Calculated properties

* TiSi [Pnma], unsupported 1.09-nm-thick nanosheet with (010) faces, made, conduction along [100] at 300 K, 6 atomic planes thick: RPBE on rescaled r2SCAN geometries (remark: not checked against measurements) G_ball/W (ΔEF = -0.2 eV) 3.91 G₀/nm, G_ball/W (ΔEF = -0.1 eV) 3.18 G₀/nm, G_ball/W (ΔEF = +0.1 eV) 3.72 G₀/nm, G_ball/W (ΔEF = +0.2 eV) 4.05 G₀/nm
* TiSi₂ [Fddd], unsupported 0.62-nm-thick nanosheet with (010) faces, made, a < b < c setting, 9 atomic planes, Si-terminated top and bottom, as-cut spacing of 0.72 Å to the next Ti plane, 300 K, I ∥ [101̄]: r2SCAN meta-GGA (remark: not checked against measurements) G_ball/W 3.70 G₀/nm, Sharvin conductance per unit cross section GSh/A 0.465 ×10¹⁵ S/m², ballistic conductance per unit area relative to bulk 0.797, conductivity relative to bulk at the same constant relaxation time 0.440
* MoP [P6̄m2], unsupported 0.48-nm-thick nanosheet with (0001) faces, made, conduction along [11̄00] at 300 K, 3 layers of atoms, each face ending in molybdenum: RPBE on rescaled r2SCAN geometries (remark: not checked against measurements) G_ball/W 7.45 G₀/nm, Sharvin conductance per unit cross section GSh/A 1.20 ×10¹⁵ S/m², ballistic conductance per unit area relative to bulk 2.01, conductivity relative to bulk at the same constant relaxation time 1.59
* Os [P63/mmc], free-standing 0.69 nm thick (11-20) film, 5 atomic layers, 300 K, current along [1-100]: PBEsol on rescaled r2SCAN geometries (remark: not checked against measurements) G_ball/W (ΔEF = -0.2 eV) 6.76 G₀/nm, G_ball/W (ΔEF = -0.1 eV) 7.79 G₀/nm, G_ball/W (ΔEF = +0.1 eV) 8.28 G₀/nm, G_ball/W (ΔEF = +0.2 eV) 7.74 G₀/nm
* MoSi₂ [I4/mmm], unsupported 1.13-nm-thick nanosheet with (110) faces, made, conduction along [11̄1̄] at 300 K, 5 atomic planes thick: PBEsol on rescaled r2SCAN geometries (remark: not checked against measurements) G_ball/W (ΔEF = -0.2 eV) 5.90 G₀/nm, G_ball/W (ΔEF = -0.1 eV) 5.69 G₀/nm, G_ball/W (ΔEF = +0.1 eV) 5.95 G₀/nm, G_ball/W (ΔEF = +0.2 eV) 6.42 G₀/nm
* TaP [I41md], free-standing 1.74 nm thick (112) film, 16 atomic layers, unlike faces with the top one Ta-terminated, 300 K, current along [1-10]: r2SCAN meta-GGA (remark: not checked against measurements; magnetic here, unlike the bulk, perhaps spuriously; functionals differ widely on its moments) G_ball/W (ΔEF = -0.2 eV) 1.44 G₀/nm, G_ball/W (ΔEF = -0.1 eV) 1.98 G₀/nm, G_ball/W (ΔEF = +0.1 eV) 3.06 G₀/nm, G_ball/W (ΔEF = +0.2 eV) 3.36 G₀/nm
* Ta [Im3̄m], unsupported 0.47-nm-thick nanosheet with (110) faces, made, conduction along [001] at 300 K, 2 atomic planes thick: r2SCAN meta-GGA (remark: not checked against measurements) G_ball/W 13.7 G₀/nm, Sharvin conductance per unit cross section GSh/A 2.27 ×10¹⁵ S/m², ballistic conductance per unit area relative to bulk 1.29, conductivity relative to bulk at the same constant relaxation time 1.27
* Cu [Fm3̄m], unsupported 0.72-nm-thick nanosheet with (100) faces, made, 4 atomic layers thick, top surface covered by an ordered nitrogen overlayer at 7.8 atoms nm⁻², T = 300 K, current ∥ [001]: r2SCAN meta-GGA (remark: not checked against measurements; the adsorbed layer is unstable against desorbing as molecules) G_ball/W 5.15 G₀/nm, Sharvin conductance per unit cross section GSh/A 0.558 ×10¹⁵ S/m², ballistic conductance per unit area relative to bulk 0.504, conductivity relative to bulk at the same constant relaxation time 0.330, G_bal/G_bal,clean along the same crystal direction 0.498